At the r2SCAN level, monoclinic Ti₈V₂Ir (C2/m) shows a net magnetic moment of 0.0 μB per atom.

According to r2SCAN, cubic ZrCo₄Ni (F4̄3m) has a net magnetic moment of 1.1 μB per atom.

According to r2SCAN+U+rVV10, monoclinic CoFe₂Br₈ (C2/m) has a net magnetic moment of 0.0 μB per atom.

According to r2SCAN, PuAlB4 (Pbam) has a net magnetic moment of 0.0 μB per atom.

According to r2SCAN+rVV10, Cs3BiPu2Te6 (C2/m) has a net magnetic moment of 0.0 μB per atom.

According to r2SCAN+rVV10, trigonal RbNaNpCl₆ (P3̄1c) has a net magnetic moment of 0.3 μB per atom.

According to r2SCAN+rVV10, Na3AmSb2 (P-3m1) has a net magnetic moment of 0.0 μB per atom.

According to r2SCAN, monoclinic Ta₂CoP (P2₁/m) has a net magnetic moment of 0.1 μB per atom.

At the r2SCAN level, tetragonal La₂Rh₄Bi₃Sb (P4̄m2) shows a net magnetic moment of 0.1 μB per atom.

According to r2SCAN, orthorhombic CrGeON (Pmc2₁) has a net magnetic moment of 0.0 μB per atom.

According to r2SCAN+U, orthorhombic Cs₂KCoF₆ (Immm) has a net magnetic moment of 0.0 μB per atom.

At the r2SCAN level, rhombohedral FeNi₃ (R3̄m) shows a net magnetic moment of 1.2 μB per atom. In the lab, FeNi3 (Cu3Au type, Pm-3m) shows a saturation moment per atom of 1.2 μB (ordered, approximate).

According to r2SCAN, La6TiGe2S14 (P3) has a net magnetic moment of 0.0 μB per atom.

At the r2SCAN level, monoclinic Fe₅Al (C2/m) shows a net magnetic moment of 2.1 μB per atom.

According to r2SCAN, monoclinic LiAcPuO₅ (C2/c) has a net magnetic moment of 0.0 μB per atom.

At the r2SCAN+rVV10 level, Na2Pb3USe6 (C2/m) shows a net magnetic moment of 0.0 μB per atom.

According to r2SCAN, monoclinic Sc₂Mo₄Ni₃C₃ (C2/c) has a net magnetic moment of 0.1 μB per atom.

According to r2SCAN, Ti8Bi2Sb (C2/m) has a net magnetic moment of 0.0 μB per atom.

At the r2SCAN+rVV10 level, monoclinic RbPuBr₅ (C2/c) shows a net magnetic moment of 0.0 μB per atom.

At the r2SCAN+rVV10 level, monoclinic K₂MgPa₂Se₆ (C2/m) shows a net magnetic moment of 0.0 μB per atom.

According to r2SCAN, Rb2KOsO4 (I4/mmm) has a net magnetic moment of 0.0 μB per atom.

According to r2SCAN+U, monoclinic Na₃Li₂PuO₆ (C2/m) has a net magnetic moment of 0.1 μB per atom.

At the r2SCAN level, CaCoRu2B2 (Cmmm) shows a net magnetic moment of 0.0 μB per atom.

At the r2SCAN level, hexagonal Gd₂Tl (P6₃/mmc) shows a net magnetic moment of 0.0 μB per atom.